Within HSE06, a neutral Ag vacancy (next to 7 Ag and 5 Al) in Ag4Al3 (Immm) (35-atom cell, Ag-rich) (remark: doubtful: it includes the strain energy of another functional's geometry) is found to have a defect formation enthalpy ΔH$_{f}$ of 0.72 eV.
Within r²SCAN, a neutral Al-on-As antisite (site 2 of 2) in ordered AlP$_{0.25}$As$_{0.75}$ (I$\bar{4}$2m) (64-atom supercell) is found to have a total spin moment per cell of 2 μB and a maximum atom-resolved spin moment of 0.358 μB.
MgZrNi (P-62m) was studied in r²SCAN+rVV10, where its N(E) within ~0.4 eV of E$_{F}$ equals 0.806 states/eV per atom.
Within r²SCAN, ZrRb$_{2}$Br$_{6}$ (Fm$\bar{3}$m) is found to have a formation energy per atom of -1.99 eV atom⁻¹.
Within PBEsol, the (100) facet of In$_{6}$Mg$_{2}$Sr (Immm) (4.4 Å thin film) is found to have a WF of 3.54 eV.
The (100) facet of Al$_{2}$AgTi (I$\bar{4}$m2) (5.8 Å thin film) was studied in r²SCAN, where its N(E) within ~0.2 eV of E$_{F}$ equals 0.896 states/eV per atom.
A neutral P vacancy (next to 2 Al, 1 Ga and 1 In) in InGaAl2P4 (P2221) (32-atom cell) was studied in HSE06, where its calculated largest energy gap near the Fermi level equals 1.025 eV and its calculated energy gap between occupied and unoccupied states equals 0.000 eV.
A neutral missing Pt atom (site 3 of 5) in In$_{3}$Pt$_{12}$Ti (P4/mmm) (32-atom supercell) was studied in OFR2, where its N(E) within ~0.4 eV of E$_{F}$ equals 0.597 states/eV per atom.